Computed values

At the r2SCAN+D3(BJ) level, a 2D form of Zr₃S₂Se₃Te (Cm) (number of layers: 1) shows an electron affinity of 5.08 eV.
At the HISS level, YAgS₂ (100) (C2) (16.6 Å thick) shows an IP of 7.04 eV.
At the r2SCAN meta-GGA level, Pd(Ru) (next to 1 Hf and 7 Sc) in Sc₂HfRu₃ (P3̄m1) (1 of 18 replaced) shows a substitution energy of -1.09 eV.
According to DFT (PBEsol), the (010) surface of K2N2Cl (C2/m) (6.3 Å film) has an E_vac − E_F of 1.80 eV.
According to r2SCAN meta-GGA, Mn substituting for V (site 2 of 7) in V15Co (Cmmm) (6.67% Mn) has a D(E) averaged from about 0.4 eV below to about 0.4 eV above E_F of 1.260 states/eV per atom.
According to PET-OMat-S (machine-learned potential), Ir2Zn2B (P4/mbm) has an elastic constant C44 of 46.77 GPa, a Voigt-Reuss-Hill Poisson ratio ν_VRH of 0.342, an isotropic aggregate V_P of 4.662 km/s, a S-wave velocity of the polycrystalline material of 2.286 km/s and a θ_D from the mean sound velocity of 319.5 K.
At the HSE06 hybrid DFT level, Ni(Al) in YPd₅Al₂ (Fmmm) (1 of 8 replaced) shows a substitution energy of 2.40 eV.
At the r2SCAN+D3(BJ) level, P(Se) (next to 3 Pt) in ZrPtSe₄ (C2/m) (1 of 24 replaced) shows a calculated largest energy gap near the Fermi level of 0.554 eV and a calculated energy separation between the highest filled and lowest empty states of 0.000 eV.
According to DFT (PBEsol), Nb₆AgHg₃ (Amm2) has a volume per atom of 18.2 A^3/atom.
At the DFT (PBEsol) level, neutral V(Y) in Y₂RuCoSi₂ (P4̄m2) (24-atom host supercell, chemical potentials taken from the elemental phases) shows an E_f of 3.58 eV.
According to DFT (PBEsol), Ti₂Pt₃Zn (100) (C2/m) (4.1 Å thick) has a magnetic moment of 0.00 μB per atom.
At the HISS level, MgZrN₂ (110) (I4₁/amd) (7.9 Å thick) (remark: doubtful: it includes the strain energy of another functional's geometry) shows a surface energy σ of 3.04 J m-2.
According to HSE12s, Ta₂Sn₃S₂Se₈ (P3m1) has a D(E) averaged from about 0.4 eV below to about 0.4 eV above E_F of 0.269 states/eV per atom.
At the r2SCAN meta-GGA level, Ga(Si) (next to 4 C) in Si₂C (I4̄m2) (1 of 20 replaced) shows a D(E) averaged from about 0.4 eV below to about 0.4 eV above E_F of 0.137 states/eV per atom.
At the HSE12 level, Y₃Rh₄In₇ (P1̄) shows a D(E) averaged from about 0.4 eV below to about 0.4 eV above E_F of 0.403 states/eV per atom.
According to SOGGA, Zr₂Co₂Ni (Immm) has a D(E) averaged from about 0.4 eV below to about 0.4 eV above E_F of 1.173 states/eV per atom.